DFT results

| Compound | Symmetry | Functional | Result |
|---|---|---|---|
| Au1 Ca1 | #63 | r²SCAN | calculated density 7.83 g/cc; energy above the lowest-energy combination of other phases -43 meV/atom; cohesion energy 3.60 eV/atom; electronic density of states at the Fermi level N(EF) 0.63 per eV per atom |
| CoNi4Be | P4/mmm | r²SCAN | calculated density 8.45 g/cc; energy above the lowest-energy combination of other phases 26 meV/atom; cohesion energy 4.66 eV/atom; electronic density of states at the Fermi level N(EF) 0.73 per eV per atom |
| CoPd7 | I4/mmm | r²SCAN | calculated density 11.43 g/cc; energy above the lowest-energy combination of other phases 11 meV/atom; cohesion energy 4.19 eV/atom; electronic density of states at the Fermi level N(EF) 1.01 per eV per atom |
| Sc3MgIr4 | R-3m | r²SCAN | calculated density 11.98 g/cc; energy above the lowest-energy combination of other phases -1 meV/atom; cohesion energy 6.23 eV/atom; electronic density of states at the Fermi level N(EF) 0.36 per eV per atom |
| Se1 Si2 | #63 | r²SCAN | calculated density 3.17 g/cc; energy above the lowest-energy combination of other phases 56 meV/atom; cohesion energy 4.16 eV/atom |
| In1 Ni2 Y2 | #127 | r2SCAN+rVV10 | calculated density 6.93 g/cc; energy above the lowest-energy combination of other phases 32 meV/atom; cohesion energy 4.72 eV/atom; electronic density of states at the Fermi level N(EF) 0.62 per eV per atom |
| Au1 K1 Tl4 | #51 | r²SCAN | calculated density 9.69 g/cc; energy above the lowest-energy combination of other phases -2 meV/atom; cohesion energy 2.24 eV/atom; electronic density of states at the Fermi level N(EF) 0.38 per eV per atom |
| BaZrTe3 | Pnma | r²SCAN | calculated density 5.91 g/cc; energy above the lowest-energy combination of other phases 11 meV/atom; cohesion energy 4.38 eV/atom |
| Li3 O10 V5 | #2 | r2SCAN+U | calculated density 3.99 g/cc; energy above the lowest-energy combination of other phases 57 meV/atom |
| Cu1 Ga1 Mn1 | #74 | r²SCAN | calculated density 7.53 g/cc; energy above the lowest-energy combination of other phases 28 meV/atom; cohesion energy 3.48 eV/atom; electronic density of states at the Fermi level N(EF) 0.28 per eV per atom |
| V3Se4 | C2/m | r2SCAN+rVV10 | calculated density 5.83 g/cc; energy above the lowest-energy combination of other phases -34 meV/atom; cohesion energy 4.71 eV/atom; electronic density of states at the Fermi level N(EF) 0.10 per eV per atom |
| Ag2 Be1 Se4 Sn1 | #82 | r²SCAN | calculated density 5.59 g/cc; energy above the lowest-energy combination of other phases 1 meV/atom; cohesion energy 3.32 eV/atom |